First-principles data

compound & space group & case & method & remark & IP [eV] & experimental value \\
\hline
AsSbI$_6$ & R3 & nanosheet, thickness 1 layer & r2SCAN+rVV10 & - & 6.20 & - \\
ScY2AlO6 & P-6m2 & (11-20) surface, 5.3 Å film & r2SCAN+D3(BJ) & - & 5.03 & - \\
ZnBi$_2$Te$_4$ & R-3m & nanosheet, 2-layer & rev-vdW-DF2 & - & 4.98 & - \\
thortveitite-type Mg$_2$As$_2$O$_7$ & C2/m & (110) surface plane, slab thickness = 5.2 Å & PBE+D3(BJ) & - & 7.68 & - \\
ordered Mg$_{0.5}$Zn$_{0.5}$O & R-3m & (11-20) surface plane, slab thickness = 7.6 Å & LDA & - & 5.09 & - \\
LiNbO3-type LiTaO$_3$ & - & (11-20) surface plane, slab thickness = 10.4 Å & HSE06@PBE & - & 7.85 & - \\
ilmenite-type ZnTiO$_3$ & - & (0001) surface plane, slab thickness = 9.2 Å & HSE06 & - & 7.56 & - \\
ordered GeS$_{0.5}$Te$_{0.5}$ & Cm & (010) surface plane, slab thickness = 12.1 Å & r²SCAN & - & 5.15 & - \\
MgCd2ZnS4 & Cm & (010) surface, 6.0 Å film & PBEsol+D3 & - & 6.20 & - \\
SrCaTi2O6 & I-42m & (100) surface, 8.1 Å film & PBE & - & 6.13 & - \\
TaVO$_5$ & P2$_1$/m & (010) surface plane, slab thickness = 7.4 Å & LDA & - & 6.93 & - \\
InN & F-43m & (110) surface plane, slab thickness = 10.7 Å & PBEsol & - & 5.26 & - \\
α-quartz SiO$_2$ & P3$_1$21 & (0001) surface plane, slab thickness = 12.7 Å & PBE & - & 8.37 & SiO2 (amorphous): ionisation energy 9.4 eV \\
CdHgSeTe & R3m & (11-20) surface plane, slab thickness = 8.9 Å & PBEsol & - & 5.28 & - \\
YCrO$_3$ & Pnma & (001) surface plane, slab thickness = 10.4 Å & PBEsol & not the ground state & 3.84 & - \\
Na$_2$LaLuS$_4$ & C2/m & (010) surface plane, slab thickness = 10.1 Å & HSE06 & - & 5.31 & - \\